Cs3K2AgSb2 [R-3m] by HSE06 (remark: without LO-TO splitting) → ω_max(Γ) 174 1/cm
rhombohedral Ga3AlP4 [R3m, rhombohedral] by GFN1-xTB (tight binding) (remark: without LO-TO splitting) → ω_max(Γ) 387 1/cm
tetragonal SnZr3 [I4/mmm, tetragonal] by HSE06 (remark: without LO-TO splitting) → ω_max(Γ) 209 1/cm
tetragonal CaZn4Se5 [I-4m2, tetragonal] by HSE06 (remark: without LO-TO splitting) → ω_max(Γ) 285 1/cm